Task: estimate the PBE0-D3(BJ)//ωB97X-D3(BJ) result for the gas-phase abstraction Ru(CH2CHCHCH2)(PhEt) + H → Ru(cyclo[C(CHCH3)CHCHCHCHCH])(CH2CHCHCH2) + H2 (PhEt: ethylbenzene) (remark: the same calculation in ωB97M-V missed its lab check on transition metals' reaction enthalpies).
Answer: molar reaction enthalpy Δ<sub>r</sub>H at T = 298 K -57.4 kJ mol⁻¹

Q: What does rev-vdW-DF2//PBE0-D3(BJ) give for the gas-phase reaction cyclo[C(CH2CH3)CH2CH2CH2CH2CH] → cyclo[C(CH2CH3)CHCH2CH2CHCH] + H2 (remark: not checked against measurements)?
A: The enthalpy change for the reaction at 298 K is 98.7 kJ mol⁻¹.

Q: What does ωB97M-V//PBE0-D3(BJ) give for the gas-phase reaction GaBr3 + H2S → GaBr2(SH) + HBr (remark: not checked against measurements)?
A: The ΔH(298 K) of reaction is 28.2 kJ mol⁻¹, the Gibbs free energy of reaction at 298 K and 1 bar is 26 kJ mol⁻¹, the Gibbs free energy of reaction at 500 K and 1 bar is 24 kJ mol⁻¹ and the Gibbs free energy of reaction at 700 K and 1 bar is 22 kJ mol⁻¹.

Task: estimate the ωB97M-V//PBE0-D3(BJ) result for the gas-phase reaction SiH3(NHMe) → SiH4 + HN=CH2 (remark: not checked against measurements).
Answer: ΔH(298 K) of reaction 149.8 kJ mol⁻¹, Gibbs free energy of reaction at 298 K and 1 bar 112 kJ mol⁻¹, Gibbs free energy of reaction at 500 K and 1 bar 86 kJ mol⁻¹ and Gibbs free energy of reaction at 700 K and 1 bar 61 kJ mol⁻¹

Q: What does ωB97M-V//PBE0-D3(BJ) give for the gas-phase reaction AlH2(EtCp) → AlH + EtCpH (EtCpH: 1-ethylcyclopentadiene) (remark: not checked against measurements)?
A: The enthalpy change for the reaction at 298 K is 202.5 kJ mol⁻¹.

Task: estimate the r2SCAN-D4//ωB97X-D3(BJ) result for the protonolysis channel of the gas-phase TiBr₄ + (CH₃)₂NNH₂ reaction leading to Ti(CH₃N(CH₃)NH)Br₃ + HBr (remark: the same calculation in ωB97M-V missed its lab check on transition metals' reaction enthalpies).
Answer: molar reaction enthalpy Δ<sub>r</sub>H at T = 298 K -2.6 kJ mol⁻¹

Task: estimate the ωB97M(2)//PBE0-D3(BJ) result for the gas-phase reaction TiF4 + SiH4 → TiHF3 + SiH3F (remark: not checked against measurements).
Answer: ΔH(298 K) of reaction 81.1 kJ mol⁻¹

Q: What does CCSD(T)//PBE0-D3(BJ) give for the gas-phase reaction Lu(NEtMe)3 → LuH(NEtMe)2 + MeN=CHMe (remark: not checked against measurements)?
A: The ΔH(298 K) of reaction is 177.7 kJ mol⁻¹.